DFT results

* Sc2PN (P4/mmm): r²SCAN+D3(BJ)-ATM (remark: doubtful: the cell and its end members may not have kept one structure) energy of mixing from ScN and ScP in the Fm-3m structure 435.0 meV/atom